## delta-tungsten mononitride, neutral vacancy on the tungsten sublattice, 36-atom simulation cell, W-rich chemical potentials
PBE results
formation energy: -3.07 eV

## Ga₂S₂Te (space group I4₁md), neutral vacancy on the tellurium sublattice, 40-atom simulation cell, with respect to the elemental phases
PBEsol+D3(BJ) results
remark: doubtful: it includes the strain energy of another functional's geometry
formation energy: 2.40 eV

## BN (boron nitride) (space group Cmc2₁), neutral vacancy on the nitrogen sublattice, (101̄0) biaxial strain ε = -3%, 32-atom cell, N-rich limit
PBE results
remark: doubtful: it includes the strain energy of another functional's geometry
formation energy: 7.27 eV

## Ta₅NbN₆ (space group Cm), neutral vacancy on the tantalum sublattice (site 3 of 4), 24-atom simulation cell, with respect to the elemental phases
PBEsol results
formation energy: 4.65 eV

## InAuSb₂ (space group P3m1), neutral antimony antisite on the indium site, 36-atom simulation cell, with respect to the elemental phases
PET-OMat-S (machine-learned potential) results
formation energy: -0.14 eV

## FePtNi6 (space group P4/mmm), neutral Ni vacancy (next to 8 Ni and 4 Pt), 32-atom cell, from the pure elements
SevenNet-0 (machine-learned potential) results
formation energy: 0.73 eV

## NbTi3O8 (space group P2/m), neutral O vacancy (site 2 of 4), 24-atom cell, from the pure elements
LDA results
remark: doubtful: it includes the strain energy of another functional's geometry
formation energy: 5.90 eV

## Cd₂TiSnO₆ (space group R3), neutral vacancy on the cadmium sublattice (site 1 of 2), 40-atom simulation cell, with respect to the elemental phases
PBEsol results
formation energy: 5.29 eV

## Mg2SnGeO6 (space group R3), neutral Sn interstitial, 40-atom cell, from the pure elements
PET-OMAD-S (machine-learned potential) results
formation energy: 6.59 eV

## GeSi2 (space group Cm), neutral Si-on-Ge antisite (site 3 of 3), 36-atom cell, Ge-rich
PBEsol results
formation energy: -0.01 eV

## ordered Ta₀.₂₅Nb₀.₇₅C (space group P6̄m2), neutral vacancy on the tantalum sublattice, 32-atom simulation cell, with respect to the elemental phases
RPBE results
remark: doubtful: it includes the strain energy of another functional's geometry
formation energy: 4.22 eV

## pyrolusite (manganese dioxide), neutral vacancy on the oxygen sublattice, 24-atom simulation cell, Mn-rich chemical potentials
LDA results
remark: doubtful: it includes the strain energy of another functional's geometry
formation energy: 0.41 eV

## ZnAl2O4 spinel (space group Fd-3m), neutral O vacancy, 28-atom cell, from the pure elements
r²SCAN results
formation energy: 6.35 eV

## ordered W₀.₇₅Mo₀.₂₅Te₂ (space group Pmm2), neutral vacancy on the tungsten sublattice (site 2 of 3), 24-atom simulation cell, with respect to the elemental phases
vdW-DF-C09 results
remark: doubtful: it includes the strain energy of another functional's geometry
formation energy: 2.36 eV

## calcite-type gallium borate, neutral vacancy on the boron sublattice, 40-atom simulation cell, with respect to the elemental phases
PET-OMat-S (machine-learned potential) results
formation energy: 10.21 eV

## CuAu-ordered Ga2PAs (space group P-4m2), neutral P interstitial, 32-atom cell, from the pure elements
PBEsol results
formation energy: 3.06 eV

## LiLa₄AuO₈ (space group Cmmm), neutral hydrogen in an interstitial position, 28-atom simulation cell, with respect to the elemental phases
MACE-MPA-0 (machine-learned potential) results
formation energy: -0.05 eV

## ordered Si₀.₃₇₅Ge₀.₆₂₅ (space group P4̄3m), neutral vacancy on the germanium sublattice (next to 4 Ge), 32-atom simulation cell, Si-rich chemical potentials
PBE results
formation energy: 2.73 eV

## SiCO₄ (space group C222₁), neutral vacancy on the oxygen sublattice (site 2 of 2), 24-atom simulation cell, with respect to the elemental phases
PBE results
formation energy: 4.15 eV

## dolomite-type BaB₂TiO₆, neutral vacancy on the boron sublattice, 30-atom simulation cell, with respect to the elemental phases
r²SCAN results
formation energy: 10.51 eV

## CaCl2-type germanium dioxide (space group Pnnm), neutral vacancy on the germanium sublattice, (100) biaxial strain ε = -1%, 24-atom cell, Ge-rich limit
optB86b-vdW results
remark: doubtful: it includes the strain energy of another functional's geometry
formation energy: 11.34 eV

## PbGeSi14 (space group P-42m), neutral Li interstitial, 32-atom cell, from the pure elements
RPBE results
remark: doubtful: it includes the strain energy of another functional's geometry
formation energy: 0.22 eV

## In2GaAlO6 (space group R3), neutral In-on-Al antisite, 40-atom cell, from the pure elements
r²SCAN results
remark: doubtful: it includes the strain energy of another functional's geometry
formation energy: 4.37 eV

## ordered Zr₀.₅Ti₀.₅O₂ (space group Pmc2₁), neutral vacancy on the oxygen sublattice (next to 1 Ti and 2 Zr), 24-atom simulation cell, with respect to the elemental phases
SevenNet-0 (machine-learned potential) results
formation energy: 5.83 eV

## Zn₃SeTe₂ (space group I4̄m2), neutral tellurium antisite on the selenium site, 30-atom simulation cell, with respect to the elemental phases
PBEsol+D3(BJ) results
remark: doubtful: it includes the strain energy of another functional's geometry
formation energy: 0.59 eV

## WMoS₂Se₂ (space group P6̄m2), neutral vacancy on the sulfur sublattice, 24-atom supercell, -1.5% in-plane biaxial strain, (0001)-oriented in the ordered crystal's frame, pure-element reservoirs
MACE-MPA-0+D3(BJ) (machine-learned potential) results
formation energy: 3.51 eV

## Sn₂Si₅Ge₇ (space group Imm2), neutral vacancy on the germanium sublattice (site 2 of 4), 28-atom simulation cell, with respect to the elemental phases
r²SCAN results
formation energy: 2.28 eV

## InAl₂Sb₃ (space group P3m1), neutral antimony antisite on the indium site, 24-atom simulation cell, with respect to the elemental phases
LDA results
formation energy: 1.52 eV

## WGe₂ (tungsten digermanide) (space group I4/mmm), neutral tungsten antisite on the germanium site, 27-atom simulation cell, W-rich chemical potentials
PBEsol results
formation energy: 2.39 eV

## Ba₂ZnO₃ (space group C2/c), neutral vacancy on the oxygen sublattice (site 3 of 4), 24-atom simulation cell, with respect to the elemental phases
MACE-MPA-0 (machine-learned potential) results
formation energy: 4.30 eV

## ordered Sn₀.₅Ge₀.₅O₂ (space group P3̄m1), neutral vacancy on the germanium sublattice, 24-atom simulation cell, with respect to the elemental phases
LDA results
remark: doubtful: it includes the strain energy of another functional's geometry
formation energy: 9.98 eV

## GaN (gallium nitride), neutral vacancy on the nitrogen sublattice, (0001) biaxial strain ε = +2%, 36-atom cell, Ga-rich limit
PET-OMat-S (machine-learned potential) results
formation energy: 1.80 eV